First-principles data

monoclinic CO6Sn2 (C2, No. 5) by GGA-PBEsol (remark: doubtful) => directionally averaged hole effective mass (harmonic mean) 4.164 m_e, ν (Hill average) 0.299
tetragonal Cd2SeTe (P-4m2, No. 115) by GGA-PBE => atomic volume 33.0 Å³/atom
cubic InLi (Pm-3m, No. 221) by GGA-PBEsol => crystallographic density Dx 5.382 g/cm3, avg. NN distance rNN 2.900 Å, lattice parameter a 3.349 Å, average distance from the Li site to its 8 nearest neighbors 2.900 Å [expt.: InLi (Fd-3m): density = 5.158 g/cm³ (single crystal, 293 K)]
trigonal Te, +2% biaxial strain in the (0001) plane by PBE+D3(BJ) => lattice parameter a 4.396 Å, unit-cell edge length c 5.884 Å, crystallographic density Dx 6.455 g/cm3, avg. NN distance rNN 2.908 Å, min. Te–1NN distance 2.908 Å, maximum first-shell bond length around tellurium 2.908 Å [expt.: unstrained Te (hexagonal (trigonal symmetry), P3121): density = 6.24 g/cm³ (298 K); unstrained Te (trigonal, P3121): a = 4.457, c = 5.929 Å (300 K)]
cubic BaTiO3 (Pm-3m) by vdW-DF-cx => electron effective mass 0.56 m_e [expt.: BaTiO3 (phase not stated): electron mass = 10 m_e (smallest effective mass, slightly oxygen-deficient)]
cubic AlLaO3 (Pm-3m, No. 221), -1.6% uniaxial strain along [111] by r²SCAN => lattice parameter a 3.772 Å, crystallographic density Dx 6.622 g/cm3, avg. NN distance rNN 2.039 Å, min. Al–1NN distance 1.886 Å, maximum first-shell bond length around aluminum 1.886 Å, average Poisson strain 0.305 % [expt.: unstrained AlLaO3 (ideal cubic perovskite, Pm-3m): a = 3.818 Å; unstrained AlLaO3 (pseudocubic perovskite, R-3c): density = 6.51 g/cm³ (single crystal, 298 K)]
rhombohedral AlIn3O6 (R3, No. 146), -1.6% uniaxial strain along [0001] by GGA-PBE => average Poisson strain 0.367 %
In3Sb (Pmm2) by GGA-PBE (remark: doubtful) => unit-cell edge length c 6.111 Å
FeAu7 (I4/mmm), +1% uniaxial strain along [110] by GGA-PBEsol => DOS near EF (about ±0.4 eV) 0.729 states/eV per atom, largest single-site spin moment (m_max) 3.127 μB, energy relative to the unstrained structure 0.382 meV per atom, uniaxial stress (tension positive) 0.361 GPa
hexagonal ReSTe (P-6m2, No. 187) by PBE+D3(BJ) => DOS near EF (about ±0.2 eV) 0.822 states/eV per atom, spin polarisation near the Fermi level 5.48 %, largest single-site spin moment (m_max) 0.296 μB
LiCu3Al4O8 (C2), -1.5% biaxial strain in the (010) plane by r²SCAN (remark: doubtful) => directionally averaged hole effective mass (harmonic mean) 6.670 m_e
trigonal AsClCuTl (P3m1, No. 156), at 2 GPa by rev-vdW-DF2 (remark: doubtful) => DOS near EF (about ±0.2 eV) 0.724 states/eV per atom, average vF 3.269 10⁵ m/s
monoclinic Ni2PdPtSi4 (Pm, No. 6) by PET-MAD-S 1.6 (machine-learned potential) => atomic volume 13.5 Å³/atom
hexagonal Bi2Cd (P6/mmm, No. 191) by PET-OMAD-S (machine-learned potential) => atomic volume 28.8 Å³/atom
monoclinic AuGaSSe (Cm, No. 8), +0.5% biaxial strain in the (001) plane by PBE+D3(BJ) => atomic volume 21.4 Å³/atom
orthorhombic Mo2Se8TaW (Pmm2, No. 25), -1.2% biaxial strain in the (010) plane by GFN1-xTB (tight binding) => DOS near EF (about ±0.4 eV) 0.315 states/eV per atom, energy relative to the unstrained structure 3.145 meV per atom, average in-plane stress (tensile positive) -2.215 GPa
rhombohedral Fe2MgScY4 (R-3m, No. 166), on the lattice of MgY4ScOs2 by GGA-PBE => computed VBM–CBM gap 0.00 eV
orthorhombic Fe2NiPt (Pmmm, No. 47), +0.8% biaxial strain in the (010) plane by GGA-PBEsol => lattice parameter a 2.630 Å, b-axis lattice constant 3.587 Å, unit-cell edge length c 5.189 Å, crystallographic density Dx 12.40 g/cm3, avg. NN distance rNN 2.488 Å, min. Pt–1NN distance 2.595 Å
orthorhombic GaIn3 (Cmmm, No. 65), at 1 GPa by GGA-PBEsol => DOS near EF (about ±0.2 eV) 0.430 states/eV per atom
cubic O3PbZr (Pm-3m, No. 221), started as Pm-3m by GGA-PBEsol (remark: doubtful: it includes the strain energy of another functional's geometry) => structural energy difference relative to the P4mm form 25.10 meV per atom
tetragonal OPb2S (P-4m2, No. 115) by HSE06@PBE => computed VBM–CBM gap 0.93 eV
tetragonal Br2Cr (P42/mnm, No. 136) by vdW-DF-C09 => largest single-site spin moment (m_max) 3.740 μB
trigonal MoSSe3Ti (P3m1, No. 156), -2% biaxial strain in the (0001) plane by PBE+D3(BJ) => (0001) out-of-plane strain 1.005 %
hexagonal BC2GaNa2 (P-6m2, No. 187) by SevenNet-0 (machine-learned potential) => atomic volume 12.8 Å³/atom